Computed values

| Formula | Space group | Functional | Remark | E$_f$ [eV atom⁻¹] |
|---|---|---|---|---|
| zinc aluminum tin oxide ZnAl$_2$SnO$_6$ | P-3m1 | optB88-vdW | doubtful: it includes the strain energy of another functional's geometry | -2.42 |
| strontium calcium ruthenium oxide SrCaRuO$_4$ | I4mm | PBE | doubtful: it includes the strain energy of another functional's geometry | -2.06 |